{"compound": "Pd-Cu-Al compound Pd2CuAl", "space_group": "I4/mmm", "method": "r²SCAN", "400–700 nm absorption cross section per volume of a sphere in water in the small-particle limit [μm²/μm³]": 24, "700–1350 nm absorption cross section per volume of a sphere in water in the small-particle limit [μm²/μm³]": 5.3}
{"compound": "Ni5Cu5Zn2", "space_group": "C2/m", "method": "r²SCAN", "nickel 3d occupation number per atom": 9.0, "occupied Ni 3d band center relative to the Fermi level [eV]": -1.49, "copper 3d occupation number per atom": 9.8, "occupied Cu 3d band center relative to the Fermi level [eV]": -3.09, "zinc 3d occupation number per atom": 10, "occupied Zn 3d band center relative to the Fermi level [eV]": -7.55}
{"compound": "Ti5Mo4Zn", "space_group": "P4/mmm", "method": "r²SCAN", "interband imaginary permittivity ε″ at 0.5 eV": 93, "interband imaginary permittivity ε″ at 0.75 eV": 60, "interband imaginary permittivity ε″ at 1 eV": 42, "interband imaginary permittivity ε″ at 1.25 eV": 24, "interband imaginary permittivity ε″ at 1.5 eV": 18, "interband imaginary permittivity ε″ at 2 eV": 18}
{"compound": "Li4MgReO6 (lithium magnesium rhenium oxide)", "space_group": "C2", "method": "r²SCAN", "average volume per atom [Å3/atom]": 8.9}